Relaxed structures from a DFT study of interstitial H near the interface of SiO2 on Si(001) (model 2)

They can include metastable forms and reference structures, such as a clean host or a free molecule. Learned potentials proposed many of the starting structures, and made any amorphous part.

A periodic cell (H7O84Si167, charge -1), relaxed in r2SCAN:
258
Lattice="12.1738 0 0 0 12.1738 0 0.0833 -0.0539 29.9199" pbc="T T T"
H 12.107 8.177 0.05
Si 9.063 6.944 0.207
Si 7.025 10.746 0.543
Si 4.103 5.242 0.67
O 7.843 7.927 0.657
Si 0.931 0.408 0.822
O 8.599 5.565 0.917
H 3.523 1.231 1.105
Si 10.058 3.006 1.093
O 3.852 6.794 1.053
Si 11.155 7.751 1.092
O 2.04 11.419 1.136
Si 4.907 1.759 1.219
Si 0.021 4.095 1.224
Si 10.906 11.64 1.259
Si 7.307 8.836 1.938
O 2.98 9.096 1.875
Si 6.142 0.053 2.213
Si 8.728 4.588 2.231
Si 1.129 2.332 2.304
Si 4.732 3.756 2.373
Si 3.533 7.647 2.412
Si 9.916 1.146 2.48
Si 12.048 6.066 2.467
Si 10.983 9.649 2.464
Si 2.507 10.56 2.451
Si 6.735 4.272 3.535
Si 5.58 7.996 3.504
Si 7.926 0.658 3.637
Si 9.019 9.185 3.618
Si 4.346 11.494 3.612
Si 2.952 3.002 3.686
Si 1.791 6.674 3.706
Si 10.263 5.457 3.821
Si 0.629 10.214 3.822
Si 11.639 1.809 3.878
Si 6.123 6.124 4.898
Si 3.674 1.159 4.979
Si 7.307 2.475 4.989
Si 9.621 7.348 5.043
Si 4.935 9.714 5.014
Si 8.482 10.988 5.02
Si 2.385 4.836 5.056
Si 0.039 12.095 5.122
Si 10.961 3.653 5.161
Si 1.216 8.427 5.171
Si 5.489 1.827 6.349
Si 4.287 5.476 6.312
Si 1.883 0.549 6.41
Si 9.102 3.037 6.434
Si 7.845 6.698 6.414
Si 11.484 7.886 6.425
Si 3.103 9.091 6.402
Si 6.699 10.349 6.412
Si 10.328 11.534 6.405
Si 0.608 4.267 6.488
Si 6.093 0.008 7.739
Si 4.892 3.655 7.715
Si 3.687 7.276 7.746
Si 9.735 1.19 7.763
Si 1.239 2.381 7.759
Si 8.478 4.868 7.783
Si 12.12 6.091 7.809
Si 7.26 8.519 7.786
Si 10.93 9.723 7.785
Si 2.481 10.915 7.777
Si 7.918 0.582 9.113
Si 11.577 1.78 9.123
Si 3.064 3.021 9.078
Si 1.821 6.721 9.085
Si 9.102 9.109 9.13
Si 0.618 10.325 9.118
Si 4.292 11.569 9.125
Si 6.663 4.274 9.16
Si 10.307 5.456 9.162
Si 5.465 7.876 9.167
Si 2.407 4.859 10.368
Si 3.667 1.206 10.493
Si 7.282 2.39 10.461
Si 10.943 3.599 10.479
Si 9.711 7.308 10.504
Si 1.229 8.527 10.507
Si 4.875 9.748 10.486
Si 8.526 10.941 10.492
Si 12.195 12.133 10.511
Si 5.977 6.056 10.573
Si 9.109 2.957 11.81
Si 0.624 4.26 11.777
Si 7.875 6.708 11.834
Si 6.7 10.35 11.847
Si 1.856 0.574 11.878
Si 5.497 1.771 11.869
Si 11.543 7.934 11.853
Si 3.048 9.205 11.866
Si 10.364 11.502 11.872
Si 4.011 5.394 11.992
H 2.699 4.964 12.906
Si 1.268 2.457 13.134
Si 8.51 4.827 13.088
Si 12.145 6.075 13.129
Si 9.716 1.137 13.209
Si 4.943 3.609 13.204
Si 3.694 7.394 13.171
Si 7.368 8.583 13.216
Si 10.989 9.72 13.321
Si 2.432 10.954 13.347
Si 6.042 12.109 13.264
Si 11.611 1.801 14.436
Si 1.812 6.755 14.389
Si 3.102 3.027 14.509
Si 6.768 4.256 14.536
Si 10.282 5.432 14.455
Si 5.537 7.974 14.519
Si 7.876 0.515 14.6
Si 9.147 9.157 14.702
Si 0.605 10.345 14.769
Si 4.273 11.496 14.755
Si 2.558 4.984 15.678
Si 10.981 3.602 15.768
Si 6.358 6.199 15.814
Si 7.411 2.439 15.865
Si 9.409 7.106 15.873
Si 12.16 0.15 16.005
Si 3.673 1.27 15.975
Si 1.148 8.354 15.989
Si 4.868 9.569 16.125
Si 8.499 10.979 16.154
O 7.873 6.653 16.442
Si 0.629 4.48 16.934
Si 4.223 6.03 17.032
Si 11.488 7.28 17.145
Si 10.116 0.274 17.241
Si 5.571 1.979 17.207
Si 9.368 2.599 17.184
Si 1.801 0.891 17.349
Si 3.208 8.222 17.291
Si 6.754 9.961 17.549
O 12.138 5.844 17.597
O 5.312 3.325 18.09
O 6.046 0.856 18.28
H 2.133 11.933 18.251
Si 1.459 2.988 18.495
O 11.319 8.027 18.576
O 9.154 3.367 18.653
Si 4.259 4.396 18.695
O 3.01 8.53 18.904
O 2.884 3.596 19.042
Si 6.038 11.607 19.029
O 9.921 10.157 19.169
Si 7.26 8.397 19.363
Si 10.501 11.651 19.395
O 6.247 7.114 19.5
O 8.815 7.859 19.476
Si 10.234 8.638 19.575
O 4.542 11.371 19.629
O 0.462 2.915 19.781
O 12.069 11.669 19.869
O 4.862 4.926 20.105
Si 8.91 3.208 20.246
O 7.069 11.693 20.286
O 7.9 1.979 20.514
Si 2.943 8.332 20.507
H 7.007 9.203 20.581
O 9.659 0.067 20.656
Si 5.37 6.356 20.653
O 2.338 0.031 20.813
Si 8.133 0.467 21.034
O 10.313 2.892 20.985
O 8.244 4.502 20.971
O 4.067 7.263 21.009
O 1.441 7.921 20.952
O 10.966 8.678 21.01
Si 3.664 11.273 20.974
Si 11.901 2.748 21.197
O 3.25 9.739 21.227
Si 0.76 12.1 21.18
Si 12.197 7.913 21.732
O 0.172 1.306 21.779
O 11.716 6.374 21.805
O 6.306 5.993 21.938
O 4.562 11.726 22.233
O 0.149 3.85 22.286
Si 7.341 4.789 22.299
O 0.667 10.972 22.31
H 7.962 0.352 22.485
O 6.593 3.413 22.751
Si 12.019 5.282 22.942
O 0.125 8.622 23.199
O 8.252 5.226 23.576
Si 12.228 10.201 23.57
O 1.155 5.79 23.719
Si 4.599 0.015 23.773
O 4.963 1.581 23.761
O 10.715 10.744 23.79
O 10.822 5.287 24.013
Si 6.118 2.643 24.096
O 3.142 11.919 24.427
Si 9.427 4.785 24.606
O 5.711 11.404 24.63
O 9.547 3.17 24.72
O 7.331 1.846 24.834
O 8.207 10.64 24.767
O 0.964 10.493 24.887
O 3.242 5.214 25.01
O 5.61 6.356 24.959
O 6.32 8.883 24.951
Si 9.728 11.092 25.023
O 5.5 3.747 25.09
O 9.668 0.534 25.231
Si 1.657 5.401 25.188
Si 6.728 10.395 25.349
Si 8.837 1.912 25.44
Si 4.748 5.098 25.502
Si 2.389 10.979 25.497
O 0.98 3.973 25.602
Si 6.05 7.605 25.883
O 3.317 9.708 25.88
O 9.202 5.454 26.067
O 1.288 6.616 26.199
O 10.305 10.173 26.221
O 2.92 2.465 26.56
O 7.385 7.25 26.72
O 0.459 1.553 26.812
Si 1.381 2.911 26.767
O 4.86 7.911 26.934
O 2.157 11.754 26.895
O 8.777 2.233 27.02
O 6.675 10.537 26.98
O 4.728 5.163 27.119
H 3.626 2.646 27.191
Si 8.28 6.023 27.271
Si 3.734 9.001 27.287
O 12.021 8.501 27.491
Si 1.095 7.43 27.591
Si 11.127 9.871 27.569
Si 0.903 0.23 27.674
O 7.302 4.814 27.755
O 12.005 11.209 27.843
O 2.427 8.3 27.929
O 5.429 2.918 28.078
O 1.132 3.696 28.141
Si 5.769 4.51 28.155
O 5.51 0.297 28.258
O 4.419 10.061 28.316
Si 5.838 10.87 28.36
O 9.278 0.149 28.491
Si 8.878 1.72 28.535
O 9.155 6.587 28.516
O 0.925 6.279 28.734
O 10.002 9.784 28.756
Si 5.863 1.676 29.044
O 1.266 0.746 29.168
O 7.457 1.828 29.292
Si 1.309 4.784 29.303
O 9.882 2.645 29.397
O 5.491 5.126 29.612
Si 9.39 11.091 29.584
O 2.885 4.711 29.741

A periodic cell (H7O84Si167, charge -1), relaxed in r2SCAN:
258
Lattice="12.1738 0 0 0 12.1738 0 0.0833 -0.0539 29.9199" pbc="T T T"
H 12.118 8.175 0.054
Si 9.068 6.944 0.208
Si 7.025 10.742 0.538
Si 4.106 5.245 0.67
O 7.85 7.929 0.659
Si 0.935 0.404 0.816
O 8.603 5.569 0.925
H 3.527 1.229 1.112
Si 10.058 3.004 1.09
O 3.864 6.798 1.057
Si 11.163 7.751 1.093
O 2.045 11.418 1.141
Si 4.913 1.756 1.22
Si 0.021 4.093 1.222
Si 10.91 11.639 1.257
Si 7.316 8.837 1.941
O 2.986 9.099 1.883
Si 6.146 0.049 2.213
Si 8.733 4.587 2.233
Si 1.134 2.331 2.297
Si 4.737 3.755 2.37
Si 3.541 7.649 2.416
Si 9.921 1.146 2.48
Si 12.055 6.065 2.466
Si 10.993 9.652 2.467
Si 2.513 10.562 2.457
Si 6.739 4.271 3.536
Si 5.588 7.999 3.508
Si 7.929 0.658 3.635
Si 9.03 9.185 3.622
Si 4.351 11.495 3.618
Si 2.958 3.003 3.681
Si 1.797 6.676 3.707
Si 10.272 5.455 3.823
Si 0.636 10.221 3.831
Si 11.647 1.809 3.875
Si 6.13 6.125 4.898
Si 3.678 1.163 4.98
Si 7.309 2.474 4.991
Si 9.637 7.346 5.047
Si 4.939 9.714 5.02
Si 8.489 10.992 5.02
Si 2.393 4.838 5.053
Si 0.048 12.105 5.135
Si 10.972 3.651 5.161
Si 1.222 8.43 5.173
Si 4.293 5.478 6.312
Si 1.895 0.564 6.424
Si 5.489 1.828 6.354
Si 9.11 3.031 6.429
Si 7.855 6.702 6.409
Si 11.5 7.884 6.436
Si 3.104 9.095 6.409
Si 6.703 10.361 6.411
Si 10.331 11.54 6.408
Si 0.619 4.27 6.487
Si 4.888 3.658 7.72
Si 3.683 7.271 7.75
Si 6.095 0.013 7.75
Si 9.732 1.192 7.772
Si 1.252 2.402 7.777
Si 8.5 4.87 7.769
Si 12.145 6.086 7.822
Si 7.276 8.531 7.773
Si 10.935 9.727 7.782
Si 2.489 10.924 7.783
Si 7.914 0.587 9.131
Si 11.581 1.784 9.12
Si 3.076 3.037 9.119
Si 6.69 4.25 9.136
Si 1.838 6.711 9.126
Si 5.465 7.916 9.141
Si 9.105 9.121 9.128
Si 0.621 10.33 9.11
Si 4.295 11.575 9.141
Si 10.319 5.46 9.158
Si 3.675 1.213 10.512
Si 7.28 2.395 10.491
Si 10.937 3.6 10.475
Si 2.46 4.872 10.46
Si 6.101 6.1 10.486
Si 9.721 7.317 10.49
Si 1.23 8.537 10.504
Si 4.867 9.752 10.506
Si 8.518 10.94 10.504
Si 12.196 12.136 10.501
Si 9.107 2.978 11.839
Si 0.615 4.241 11.774
Si 4.283 5.486 11.836
Si 11.546 7.941 11.84
Si 1.854 0.561 11.873
Si 5.477 1.817 11.91
Si 7.913 6.736 11.861
Si 3.041 9.169 11.879
Si 6.693 10.35 11.867
Si 10.366 11.515 11.861
Si 1.25 2.436 13.137
Si 8.48 4.842 13.126
Si 12.156 6.071 13.098
Si 9.71 1.139 13.213
Si 4.923 3.698 13.239
Si 3.74 7.34 13.171
Si 7.351 8.585 13.255
Si 10.997 9.737 13.3
Si 2.434 10.941 13.343
Si 6.029 12.123 13.268
Si 10.312 5.436 14.423
Si 1.82 6.706 14.371
Si 11.592 1.808 14.456
Si 3.057 3.046 14.515
Si 7.864 0.52 14.599
Si 6.727 4.38 14.613
Si 5.574 7.851 14.584
Si 9.174 9.18 14.684
Si 0.606 10.348 14.759
Si 4.268 11.48 14.753
H 4.605 5.986 15.348
Si 2.351 4.909 15.735
Si 7.349 2.458 15.821
Si 10.872 3.59 15.776
Si 9.581 7.156 15.837
Si 3.643 1.263 15.948
Si 1.212 8.351 15.944
Si 12.139 0.145 16.012
Si 6.529 6.275 16.094
Si 4.891 9.538 16.093
Si 8.492 10.978 16.15
O 8.141 6.668 16.51
Si 4.151 5.974 16.895
Si 0.466 4.442 16.976
Si 11.581 7.32 17.12
Si 10.085 0.277 17.243
Si 5.539 1.966 17.173
Si 9.272 2.583 17.17
Si 3.244 8.189 17.233
Si 1.78 0.903 17.339
Si 6.762 9.931 17.533
O 12.102 5.859 17.653
O 5.278 3.283 18.088
O 6.047 0.821 18.207
H 2.132 11.944 18.234
Si 1.427 2.994 18.5
O 11.39 8.16 18.498
O 9.103 3.357 18.64
Si 4.247 4.412 18.627
O 3.021 8.444 18.856
O 2.848 3.647 18.987
Si 6.022 11.591 18.991
O 9.88 10.166 19.202
Si 7.329 8.381 19.336
O 8.881 7.818 19.396
Si 10.469 11.66 19.403
O 6.291 7.13 19.524
Si 10.269 8.646 19.528
O 4.52 11.393 19.595
O 0.506 2.871 19.836
O 12.04 11.675 19.867
O 4.864 4.951 20.033
Si 8.89 3.199 20.236
O 7.042 11.696 20.257
O 7.871 1.981 20.519
Si 2.949 8.301 20.464
Si 5.381 6.353 20.629
H 7.15 9.207 20.554
O 9.63 0.078 20.664
O 2.314 0.032 20.804
O 10.307 2.875 20.946
O 1.455 7.88 20.93
Si 3.641 11.269 20.938
Si 8.095 0.464 21.025
O 8.247 4.494 20.98
O 4.085 7.266 21.001
O 10.991 8.642 20.969
Si 11.884 2.717 21.216
O 3.226 9.731 21.152
Si 0.738 12.088 21.179
Si 12.21 7.88 21.706
O 0.132 1.272 21.811
O 11.723 6.342 21.791
O 6.283 5.959 21.932
O 4.538 11.698 22.21
O 0.106 3.814 22.321
Si 7.331 4.773 22.298
O 0.662 10.941 22.294
H 7.906 0.335 22.473
O 6.592 3.392 22.751
Si 12.003 5.264 22.945
O 0.124 8.592 23.175
O 8.231 5.216 23.582
Si 12.225 10.168 23.552
Si 4.589 -0.012 23.748
O 4.962 1.554 23.745
O 1.146 5.767 23.716
O 10.713 10.713 23.784
O 10.804 5.298 24.015
Si 6.11 2.62 24.089
O 3.136 11.898 24.413
Si 9.414 4.78 24.604
O 5.702 11.374 24.604
O 9.539 3.163 24.713
O 7.324 1.83 24.837
O 8.203 10.627 24.761
O 0.961 10.461 24.872
O 3.235 5.206 25.014
O 5.611 6.335 24.958
O 6.323 8.862 24.95
Si 9.726 11.079 25.012
O 5.481 3.721 25.082
O 9.667 0.523 25.214
Si 1.65 5.391 25.186
Si 6.722 10.379 25.336
Si 8.835 1.9 25.43
Si 4.743 5.08 25.496
Si 2.382 10.959 25.482
O 0.974 3.966 25.613
Si 6.047 7.586 25.882
O 3.315 9.695 25.874
O 9.195 5.442 26.071
O 1.28 6.611 26.192
O 10.298 10.171 26.221
O 2.915 2.441 26.56
O 7.377 7.235 26.73
O 0.453 1.545 26.817
Si 1.38 2.899 26.77
O 4.853 7.894 26.929
O 2.145 11.737 26.877
O 8.784 2.219 27.013
O 6.665 10.535 26.968
O 4.728 5.147 27.114
H 3.628 2.643 27.176
Si 8.277 6.011 27.275
Si 3.729 8.988 27.28
O 12.014 8.493 27.489
Si 1.089 7.423 27.583
Si 11.122 9.865 27.566
Si 0.902 0.218 27.668
O 7.304 4.8 27.763
O 12.001 11.2 27.847
O 2.422 8.291 27.925
O 5.426 2.908 28.08
O 1.146 3.681 28.15
Si 5.767 4.5 28.153
O 5.501 0.287 28.261
O 4.416 10.046 28.311
Si 5.833 10.86 28.351
O 9.285 0.144 28.492
Si 8.88 1.713 28.529
O 9.154 6.579 28.519
O 0.916 6.27 28.727
O 10 9.777 28.758
Si 5.862 1.665 29.042
O 1.275 0.73 29.162
O 7.457 1.814 29.284
Si 1.308 4.781 29.301
O 9.877 2.642 29.396
O 5.488 5.123 29.609
Si 9.392 11.086 29.584
O 2.881 4.721 29.751

A periodic cell (H7O84Si167, net moment 1 μB), relaxed in r2SCAN:
258
Lattice="12.1738 0 0 0 12.1738 0 0.0833 -0.0539 29.9199" pbc="T T T"
H 12.119 8.179 0.057
Si 9.063 6.949 0.205
Si 7.026 10.748 0.544
Si 4.104 5.246 0.664
O 7.846 7.933 0.66
Si 0.928 0.411 0.823
O 8.6 5.574 0.924
H 3.519 1.23 1.116
Si 10.058 3.01 1.096
O 3.854 6.796 1.055
Si 11.158 7.755 1.091
O 2.037 11.422 1.142
Si 4.904 1.759 1.219
Si 0.022 4.097 1.219
Si 10.904 11.645 1.263
Si 7.311 8.839 1.94
O 2.979 9.098 1.883
Si 6.14 0.053 2.214
Si 8.728 4.592 2.231
Si 1.126 2.335 2.303
Si 4.73 3.757 2.37
Si 3.533 7.647 2.412
Si 9.913 1.15 2.486
Si 12.048 6.067 2.463
Si 10.986 9.653 2.465
Si 2.506 10.562 2.453
Si 6.732 4.271 3.534
Si 5.58 7.996 3.505
Si 7.921 0.66 3.639
Si 9.025 9.185 3.622
Si 4.345 11.494 3.616
Si 2.951 3.003 3.683
Si 1.789 6.673 3.704
Si 10.266 5.457 3.821
Si 0.629 10.219 3.827
Si 11.638 1.811 3.88
Si 6.121 6.122 4.897
Si 3.669 1.161 4.978
Si 7.3 2.477 4.992
Si 9.63 7.346 5.046
Si 4.93 9.709 5.015
Si 8.483 10.99 5.019
Si 2.382 4.836 5.053
Si 0.042 12.102 5.129
Si 10.961 3.654 5.162
Si 1.212 8.425 5.168
Si 4.282 5.475 6.311
Si 1.885 0.559 6.421
Si 5.479 1.827 6.351
Si 9.101 3.031 6.433
Si 7.847 6.697 6.407
Si 11.492 7.882 6.434
Si 3.094 9.087 6.402
Si 6.696 10.352 6.407
Si 10.328 11.535 6.403
Si 0.608 4.267 6.489
Si 6.089 0.007 7.737
Si 4.871 3.655 7.72
Si 3.669 7.266 7.748
Si 9.734 1.188 7.764
Si 1.24 2.394 7.776
Si 8.488 4.87 7.775
Si 12.131 6.085 7.822
Si 7.267 8.521 7.773
Si 10.925 9.722 7.781
Si 2.474 10.912 7.773
Si 7.918 0.572 9.108
Si 11.575 1.777 9.127
Si 3.057 3.032 9.12
Si 6.672 4.245 9.135
Si 1.822 6.711 9.124
Si 5.451 7.909 9.139
Si 9.099 9.107 9.128
Si 0.609 10.327 9.111
Si 4.285 11.565 9.116
Si 10.31 5.455 9.164
Si 3.663 1.193 10.489
Si 7.286 2.377 10.457
Si 10.937 3.598 10.482
Si 2.433 4.871 10.46
Si 6.072 6.092 10.492
Si 9.714 7.307 10.502
Si 1.214 8.534 10.505
Si 4.861 9.754 10.491
Si 8.515 10.931 10.493
Si 12.187 12.126 10.511
Si 9.1 2.954 11.82
Si 0.601 4.252 11.804
Si 4.244 5.475 11.843
Si 1.853 0.56 11.874
Si 5.489 1.77 11.853
Si 7.892 6.719 11.86
Si 11.539 7.934 11.86
Si 3.031 9.192 11.86
Si 6.688 10.348 11.85
Si 10.353 11.491 11.868
Si 1.235 2.428 13.141
Si 8.466 4.813 13.104
Si 9.691 1.119 13.204
Si 4.893 3.618 13.167
Si 12.108 6.07 13.151
Si 3.644 7.349 13.153
Si 7.332 8.581 13.236
Si 10.97 9.715 13.328
Si 6.028 12.111 13.262
Si 2.421 10.942 13.351
Si 11.576 1.784 14.43
Si 1.744 6.805 14.424
Si 3.092 2.94 14.496
Si 6.704 4.255 14.546
Si 10.245 5.424 14.459
Si 5.489 7.936 14.521
Si 7.858 0.504 14.602
H 4.029 5.416 14.572
Si 9.129 9.156 14.711
Si 0.586 10.357 14.77
Si 4.268 11.472 14.75
Si 2.826 5.043 15.544
Si 10.964 3.594 15.745
Si 7.397 2.434 15.854
Si 6.34 6.196 15.855
Si 9.399 7.105 15.878
Si 12.14 0.153 16.005
Si 3.681 1.231 15.983
Si 1.126 8.397 16.042
Si 4.86 9.558 16.12
Si 8.49 10.977 16.163
O 7.867 6.65 16.444
Si 0.676 4.46 16.804
Si 4.249 6.072 17.137
Si 10.1 0.285 17.243
Si 5.572 1.975 17.216
Si 9.355 2.604 17.181
Si 11.478 7.256 17.161
Si 1.791 0.887 17.34
Si 3.206 8.252 17.33
O 0.067 5.836 17.465
Si 6.747 9.948 17.544
O 5.308 3.329 18.082
O 6.026 0.853 18.294
H 2.128 11.941 18.254
Si 1.482 3.004 18.444
O 9.129 3.375 18.638
Si 4.273 4.389 18.735
O 11.261 7.808 18.668
O 3.007 8.579 18.934
O 2.886 3.595 19.04
O 10.072 10.113 19.027
Si 6.036 11.592 19.026
Si 7.21 8.405 19.396
Si 10.545 11.625 19.368
O 6.246 7.08 19.499
O 8.775 7.941 19.578
Si 10.245 8.622 19.598
O 4.554 11.331 19.637
O 0.417 3.005 19.673
O 12.108 11.691 19.845
Si 8.909 3.189 20.237
O 4.878 4.888 20.151
O 7.089 11.659 20.262
O 7.937 1.93 20.493
Si 2.95 8.337 20.537
O 9.673 -0.038 20.64
H 6.854 9.206 20.59
Si 5.376 6.336 20.672
O 2.371 0.018 20.801
O 10.323 2.872 20.946
Si 8.161 0.418 21.02
O 8.238 4.474 20.969
O 4.066 7.243 21.001
O 1.444 7.931 20.965
O 10.989 8.751 21.019
Si 3.689 11.258 20.995
Si 11.919 2.799 21.124
Si 0.791 12.13 21.16
O 3.273 9.729 21.277
O 0.246 1.376 21.695
O 11.684 6.435 21.829
Si 12.201 7.959 21.75
O 6.323 5.993 21.949
O 0.156 3.914 22.2
O 4.591 11.733 22.24
Si 7.35 4.778 22.306
O 0.658 11.041 22.321
H 7.988 0.311 22.471
O 6.597 3.406 22.752
Si 12.018 5.311 22.927
O 0.15 8.674 23.207
O 8.266 5.217 23.573
Si 12.232 10.251 23.579
O 1.159 5.8 23.707
Si 4.609 0.021 23.782
O 4.961 1.589 23.768
O 10.713 10.771 23.796
O 10.834 5.266 24.008
Si 6.119 2.646 24.103
O 3.149 11.922 24.425
Si 9.438 4.78 24.61
O 5.716 11.415 24.647
O 9.55 3.167 24.734
O 7.331 1.847 24.838
O 8.209 10.643 24.773
O 0.96 10.536 24.899
O 3.241 5.217 25.005
O 5.608 6.362 24.958
O 6.319 8.889 24.951
Si 9.727 11.1 25.035
O 5.507 3.757 25.091
Si 1.657 5.406 25.179
O 9.665 0.539 25.256
Si 6.731 10.397 25.357
Si 8.832 1.915 25.454
Si 4.746 5.104 25.501
Si 2.396 10.996 25.507
O 0.978 3.979 25.593
Si 6.051 7.61 25.882
O 3.312 9.716 25.885
O 9.211 5.461 26.066
O 1.286 6.619 26.194
O 10.308 10.174 26.225
O 2.922 2.476 26.547
O 7.389 7.254 26.716
O 0.461 1.558 26.811
Si 1.382 2.917 26.757
O 4.862 7.915 26.934
O 2.172 11.77 26.906
O 8.762 2.241 27.033
O 6.681 10.534 26.989
O 4.726 5.165 27.119
H 3.625 2.646 27.183
Si 8.283 6.028 27.267
Si 3.733 9.003 27.288
O 12.024 8.503 27.493
Si 1.097 7.431 27.586
Si 11.134 9.875 27.57
Si 0.908 0.238 27.675
O 7.304 4.821 27.752
O 12.013 11.212 27.845
O 2.43 8.297 27.93
O 5.438 2.919 28.079
O 1.137 3.7 28.134
Si 5.771 4.513 28.151
O 5.512 0.297 28.264
O 4.418 10.061 28.32
Si 5.836 10.869 28.362
O 9.279 0.153 28.496
Si 8.873 1.722 28.543
O 9.154 6.591 28.517
O 0.922 6.281 28.732
O 10.011 9.789 28.762
Si 5.864 1.677 29.045
O 1.262 0.754 29.173
O 7.457 1.823 29.31
Si 1.31 4.787 29.295
O 9.88 2.646 29.405
O 5.492 5.127 29.611
Si 9.392 11.094 29.584
O 2.881 4.714 29.746
